{"formula": "cubic ordered Al0.25Ga0.75P", "sg": "P-43m, No. 215", "xc": "PET-MAD-S 1.6 (machine-learned potential)", "mixing enthalpy with respect to F-43m GaP and F-43m AlP [meV/atom]": 1.391}